First-principles data

We ran ωB97M-V/SMD//B3LYP-D4 on Si–Si bond breaking by F⁻ attack on SiH2(SiH3)-SiH3 in water (cluster model for Si) (4 added explicit waters, c(etchant) = 1 mol/L, along the associative path) (remark: this method missed its lab check) and found that its Gibbs energy ΔG of the post-reactive complex relative to the reactants at infinite separation (25 °C) is -31.3 kJ mol⁻¹.

We ran optB88-vdW//rev-vdW-DF2 on the reaction Al(N(CH3)2)3* + RuF5* → Al(N(CH3)2)3F* + RuF4* on Al/Ru-terminated RuAl(110) (remark: the same calculation in rev-vdW-DF2 missed its lab check; the barrier may be far too high, as the top wasn't joined to the reactant; no saddle, as the path falls straight to the products; further bonds break past the saddle) and found that its ΔE_max of the proposed path vs. separately adsorbed reactants is 0.27 eV.